DFT results

Al2NP (P3m1, #156); GGA-PBE; V/N: 15.2 A^3/atom